First-principles data

When a (201) slab of Sr₂BeSi₂O₇ [#113] (against: Si) is calculated with band alignment in DD-RSH-CAM (as a correction to r2SCAN) (remark: about 0.9 eV less on a face of like energy), the limiting barrier from silicon by DD-RSH-CAM is 3.92 eV.